First-principles data

With DFT-r2SCAN, we obtain for amorphous As45Si20Te35 (remark: a learned potential made the glass) a static dielectric constant of 15.3.
With r²SCAN with HSE06's shift, we obtain for amorphous AsS (remark: a learned potential made the glass) a refractive index at 1550 nm of 2.603.